Compound	Symmetry	System	Theory	Remark	Result
PbSe<sub>5</sub>Sn<sub>4</sub>	I4/mmm, No. 139	+2.4% biaxial strain in the (001) plane	PBEsol	doubtful	energy relative to the unstrained structure 13.28 meV per atom
cubic barium metatitanate	Pm-3m, No. 221	+3% biaxial strain in the (110) plane	PBEsol	-	energy relative to the unstrained structure 24.53 meV per atom; average in-plane stress (tensile positive) 10.06 GPa
ordered Sc<sub>0.5</sub>In<sub>0.5</sub>N	R-3m, No. 166	+1% biaxial strain in the (11-20) plane	PBEsol	-	energy relative to the unstrained structure 3.004 meV per atom; average in-plane stress (tensile positive) 4.005 GPa
Zn4ZrP2As2	P4/mmm	+2% biaxial strain in the (001) plane, other dimensions held	SevenNet-l3i5 (machine-learned potential)	-	energy relative to the unstrained structure 8.276 meV per atom; average in-plane stress (tensile positive) 3.167 GPa
lanthanum orthoniobate (LaNbO<sub>4</sub>)	I4<sub>1</sub>/a, No. 88	+1.5% biaxial strain in the (001) plane	PBE	-	energy relative to the unstrained structure 4.093 meV per atom; average in-plane stress (tensile positive) 3.145 GPa
ordered Mg<sub>0.4</sub>Zn<sub>0.6</sub>O	Imm2, No. 44	-3% uniaxial strain along [100]	PBEsol	-	energy relative to the unstrained structure 4.227 meV per atom; σ (uniaxial, tension positive) -3.751 GPa
ordered Zr<sub>0.5</sub>Ti<sub>0.5</sub>N	C2/m, No. 12	-1.5% uniaxial strain along [001]	PET-MAD-S 1.6 (machine-learned potential)	-	energy relative to the unstrained structure 2.501 meV per atom; σ (uniaxial, tension positive) -4.976 GPa
GaInO<sub>3</sub>	Cm, No. 8	+1% uniaxial strain along [001]	MACE-MPA-0 (machine-learned potential)	-	energy relative to the unstrained structure 0.347 meV per atom; σ (uniaxial, tension positive) 0.949 GPa
AlF3	Pm-3m	+2% biaxial strain in the (001) plane	WC	-	energy relative to the unstrained structure 9.306 meV per atom; average in-plane stress (tensile positive) 6.032 GPa
cubic barium zirconium oxide	Pm-3m, No. 221	+1.5% biaxial strain in the (001) plane	CHGNet 0.3.0 (machine-learned potential)	-	energy relative to the unstrained structure 6.686 meV per atom; average in-plane stress (tensile positive) 4.408 GPa
zinc blende Si<sub>0.5</sub>Ge<sub>0.5</sub>	F-43m, No. 216	+3.6% biaxial strain in the (110) plane	PBEsol	-	energy relative to the unstrained structure 30.11 meV per atom; average in-plane stress (tensile positive) 6.047 GPa
GeSbScSe<sub>2</sub>Te<sub>2</sub>	I-4m2, No. 119	+2.4% uniaxial strain along [001], other dimensions held	PBE	-	energy relative to the unstrained structure 5.222 meV per atom; σ (uniaxial, tension positive) 2.343 GPa
ordered Mg<sub>0.75</sub>Zn<sub>0.25</sub>O	Cmmm, No. 65	+2.4% biaxial strain in the (001) plane	MACE-MPA-0 (machine-learned potential)	-	energy relative to the unstrained structure 11.39 meV per atom; average in-plane stress (tensile positive) 7.543 GPa
CdHgTe2	P3m1	+5.4% shear strain between [11-20] and [1-100]	Stillinger-Weber (force field)	-	energy relative to the unstrained structure 5.321 meV per atom; tangential stress 0.940 GPa
Ru5Ir	P-6m2	+2.4% uniaxial strain along [1-100]	LDA	-	energy relative to the unstrained structure 12.69 meV per atom; σ (uniaxial, tension positive) 12.59 GPa
vanadium(IV) sulfide (VS<sub>2</sub>)	-	two-dimensional crystal, +3% uniaxial strain in its plane, at right angles to a shortest lattice vector	SevenNet-0 (machine-learned potential)	-	energy relative to the unstrained structure 4.423 meV per atom; uniaxial stress (tension positive) 1.572 N/m